Simulation summary

formula & symmetry & system & theory & remark & result \\
\hline
Mo$_2$SSe$_2$Te & Cm, monoclinic & 2D sheet, 2-layer stack & MGGAC & doubtful & ionization potential 5.9 eV \\
Cs2MnSnTe4 & P-1 & - & r2SCAN+rVV10 & - & computed max. energy gap near E$_F$ 1.147 eV; computed electronic gap between occupied and empty levels 1.147 eV \\
Au8In2Ge & Immm & (001) surface, 5.9 Å film & PBEsol & - & surface energy σ 1.0 J m-2 \\
SrRuPF & P4/nmm, tetragonal & (100)-oriented surface, film thickness 14.0 Å & r2SCAN+SOC & doubtful: it includes the strain energy of another functional's geometry & surface energy σ 1.3 J m-2 \\